Simulation summary

PET-OMAD-S (machine-learned potential) run on In3AlSb3As in Pm finished: Hill shear modulus = 21.88 GPa, Young's modulus E in the Hill approximation = 56.49 GPa, highest zone-center phonon frequency of the computed cell = 301.9 1/cm, excess enthalpy over a mechanical mixture of Amm2 In3AlSb4 and Amm2 In3AlAs4 = 14.67 meV atom⁻¹, Poisson's ratio (Voigt–Reuss–Hill average) = 0.291, Vickers hardness (empirical model) = 3.304 GPa
PET-OMAD-S (machine-learned potential) run on tetragonal Ta2CuPtPd12 in #139 finished: Hill shear modulus = 79.93 GPa, Young's modulus E in the Hill approximation = 212.4 GPa, elastic constant C11 = 267.6 GPa, elastic constant C12 = 169.7 GPa, elastic constant C13 = 175.0 GPa, elastic constant C33 = 289.9 GPa
PBEsol run on tetragonal Sc5AuAl4 in #123 finished: Hill shear modulus = 40.00 GPa, Young's modulus E in the Hill approximation = 104.0 GPa, elastic constant C11 = 108.3 GPa, elastic constant C12 = 75.79 GPa, elastic constant C13 = 78.49 GPa, elastic constant C33 = 98.42 GPa
PET-OMAD-S (machine-learned potential) run on monoclinic Ga3Al2N2P3 in #8 finished: Hill shear modulus = 57.32 GPa, Young's modulus E in the Hill approximation = 146.0 GPa, Poisson's ratio (Voigt–Reuss–Hill average) = 0.274, Vickers hardness (empirical model) = 8.656 GPa, longitudinal wave speed cL in a polycrystal = 6.776 km/s, transverse wave speed cT in a polycrystalline solid = 3.783 km/s